First-principles data

rhombohedral InCu2Sn4 (space group R-3m), +2% biaxial strain in the (11-20) plane by PET-OMAD-S (machine-learned potential) → energy relative to the unstrained cell 3.203 meV/atom, mean in-plane stress, positive in tension 1.196 GPa